| compound | space group | system | theory | remark | result |
|---|---|---|---|---|---|
| tetragonal Sc₅Pd₂Pt | I4/mcm | - | r²SCAN | - | principal component of the electric field gradient at the platinum site 2.01 ×10²¹ V/m²; electric field gradient asymmetry η at the platinum nucleus 0.00 |
| Al₀.₃₁₂₅Ga₀.₆₈₇₅Sb–In₀.₄₃₇₅Ga₀.₅₆₂₅As₀.₇₅Sb₀.₂₅ heterointerface, (001) orientation, at the in-plane lattice constant of InAs | - | - | HSE06 + spin-orbit coupling | - | band offset VBM(Al₀.₃₁₂₅Ga₀.₆₈₇₅Sb) − VBM(In₀.₄₃₇₅Ga₀.₅₆₂₅As₀.₇₅Sb₀.₂₅) 0.178 eV; computed band gap of In₀.₄₃₇₅Ga₀.₅₆₂₅As₀.₇₅Sb₀.₂₅ 0.181 eV |
| Ti10AuSb5 | I422 | - | r²SCAN | - | principal component of the electric field gradient at the gold site 13.5 ×10²¹ V/m²; electric field gradient asymmetry η at the gold nucleus 0.00; modulus of the gold nuclear quadrupole coupling e²Qq/h 179 MHz; max. NQR freq. (Au) 89.3 MHz |
| sodalite-type Ca₄Al₆O₁₂S | I-43m | 600 K | r²SCAN | - | specific-heat-weighted anharmonic phonon linewidth in percent of frequency 4.6 |
| Pb2HoAl3O8 | Pn-3m | - | HSE | 4f levels left out | computed energy gap including spin-orbit interaction 3.56 eV; computed lowest direct energy gap with spin–orbit effects 3.89 eV |
| monoclinic HgNiPuO₆ | C2/c | - | r2SCAN+U | - | principal component of the electric field gradient at the mercury site -55.3 ×10²¹ V/m²; electric field gradient asymmetry η at the mercury nucleus 0.36; modulus of the mercury nuclear quadrupole coupling e²Qq/h 518 MHz; max. NQR freq. (Hg) 265 MHz |
| orthorhombic LaRhIr₂B₂ | Cmmm | - | r²SCAN | - | modulus of the boron nuclear quadrupole coupling e²Qq/h 0.171 MHz; max. NQR freq. (B) 0.091 MHz |
| MgNiAu2O6 | C2/c | 197Au Mössbauer spectrum | r²SCAN | - | quadrupole splitting (QS) at the Au site 0.71 mm/s; principal component of the electric field gradient at the gold site 5.92 ×10²¹ V/m²; electric field gradient asymmetry η at the gold nucleus 0.91 |